DFT results

Formula  Space group  Theory  Bulk modulus [GPa]
Cu9Pb2Sn8  P-3m1  r²SCAN  71